{"formula": "Al5AsInSb5", "sg": "P3m1", "case": "Al-site Cd (Cd_Al) (site 1 of 5), site fraction 1/20", "xc": "r2SCAN+rVV10", "remark": "doubtful", "calculated max. energy gap near EF [eV]": 0.560}